Calculated properties

[DFT (r2SCAN)] NiHf2Si2 in P4/mbm, (100) surface, film 6.1 angstroms in thickness: E_surf = 2.10 J m-2
[DFT-PBEsol] Sc3GaO in P63/mmc, (10-10) surface, 10.5 Å film: E_surf = 1.39 J m-2
[DFT (r2SCAN)] SnLa3Sb2 in Immm, (100) surface, film 9.0 angstroms in thickness: E_surf = 0.92 J m-2
[DFT-PBEsol] ThCr2Si2-type Fe2HoSi2 in I4/mmm, (100) surface, film 3.9 angstroms in thickness: E_surf = 2.23 J m-2
[PET-OMat-S (machine-learned potential)] Cu3SbTe4 in I-42m, (100) surface, film 6.0 angstroms in thickness: E_surf = 0.40 J m-2
[hybrid DFT (HSE06)] Ni3PdCo in Cm, (010) surface, film 3.8 angstroms in thickness (remark: doubtful: it includes the strain energy of another functional's geometry): E_surf = 1.61 J m-2
[DFT (r2SCAN)] Al3Cu2Ni in P4/mmm, (101) surface, film 11.2 angstroms in thickness: E_surf = 1.71 J m-2
[HISS] In2Mg4N in I4_1/amd, (110) surface, film 7.7 angstroms in thickness (remark: doubtful: it includes the strain energy of another functional's geometry): E_surf = 1.05 J m-2
[optPBE-vdW] Al3Cu2Sr4 in C2/m, (010) surface, film 4.0 angstroms in thickness (remark: doubtful: it includes the strain energy of another functional's geometry): E_surf = 0.71 J m-2
[hybrid DFT (HSE06)] Cu5AgNi2 in Pmm2, (110) surface, film 4.2 angstroms in thickness (remark: doubtful: it includes the strain energy of another functional's geometry): E_surf = 1.30 J m-2
[hybrid DFT (HSE06)] TiHfSi in P-62m, (10-10) surface, film 12.0 angstroms in thickness (remark: doubtful: it includes the strain energy of another functional's geometry): E_surf = 2.62 J m-2
[hybrid DFT (HSE06)] Sb3Te2 in R-3m, (10-11) surface, film 10.9 angstroms in thickness (remark: doubtful: it includes the strain energy of another functional's geometry): E_surf = 0.23 J m-2